Simulation summary

ScSb3Se4Te2 (R3m)
functional: LDA
electron effective mass m*: 0.33 m_e

SnGe2Te3 (P4/mmm)
functional: r2SCAN
volume per atom: 29 Å³/atom